Calculated properties

| Crystal | System | Method | Remark | ¹⁷O NMR quadrupolar coupling parameter C_Q [MHz] |
|---|---|---|---|---|
| amorphous InGaZnO4 of low density (5.24 g/cm³) | O atom (bonded to 2 In and 2 Ga; to 1 In and 2 Ga without the defect; 2.41 Å from the defect) at interstitial H (charge -1; as H on metal; nearest metals Ga at 1.6 Å, Ga at 1.8 Å, Ga at 2.6 Å, Zn at 2.7 Å and Zn at 3.4 Å) | HSE06 on r2SCAN geometries | such values missed their lab check; a learned potential made the glass; usually not the lowest form at this charge | -2.01 |